1. Gd2O3 (gadolinium sesquioxide) [C2/m]: derived from displacements and Berry phases for the dielectric response (r²SCAN) mean polar phonon frequency 126 cm^-1
2. Cu3ZnPd2O6 [Pmmm], temperature: 300: Boltzmann equation in PET-OMat, on a structure that the potential relaxed and DFT didn't coherence fraction κ_C/κ_L at 300 K (MLIP, BTE) 1.99 %, four-phonon scattering rate normalized to the total rate for heat-carrying phonons at 300 K (BTE with MLP force constants) 7.8 %, phonon mean free path at 50% cumulative lattice thermal conductivity at 300 K (BTE, machine-learning potential) 48.0 nm, MLIP lattice thermal conductivity in the a direction at 300 K from the phonon BTE 18.75 W/(m K), κ_L along b at 300 K (BTE, MLIP) 18.01 W/(m K), phonon thermal conductivity along the c axis at 300 K from the BTE with an ML potential 14.91 W/(m K)
3. InTaCl3 [R3]: DFT (r2SCAN) net spin moment 0.0 μB/atom
4. SrGa2Si4 [Cmc21]: DFT (r2SCAN) shear modulus G 56 GPa, E 134 GPa
5. ScAl2V8(BO3)11 [R32], temperature: 300: Boltzmann equation in r²SCAN (remark: without scattering by spins) lattice thermal conductivity (κ_xx + κ_yy + κ_zz)/3 at 300 K (r2SCAN, BTE) 17.07 W/(m K)
6. AgCu2TaSe4 [P-42m]: DFT (r2SCAN) theoretical E_g (direct) 2.24 eV
7. Be3AlPSe3 [Pmc21]: r²SCAN with the gap of HSE06, with independent particles largest principal refractive index at 450 nm 2.68
8. Cs3AsTe3(0 1 0) surface [C2/c]: r²SCAN+rVV10 surface energy σ 0.2 J m-2
9. Zr8Tc(10-10) surface [R32]: DFT (r2SCAN) surface energy σ 1.4 J m-2
10. YAlGe(11-20) surface [P63/mmc]: DFT (r2SCAN) surface energy σ 0.9 J m-2
11. ScTi4C5 [I4/m]: DFT (r2SCAN) compression modulus 238 GPa
12. MgV2O4 [I41/a], temperature: 600: Boltzmann equation in the hybrid HSE06 (remark: without scattering by spins) HSE06 lattice thermal conductivity κ_lat at 600 K, averaged over x, y and z 13.7 W/(m K), lattice contribution to the thermal conductivity at 600 K, minimized over direction (Boltzmann equation, HSE06 hybrid functional) 13.64 W/(m K), lattice thermal conductivity anisotropy ratio κ_max/κ_min at 600 K (BTE, HSE06) 1.01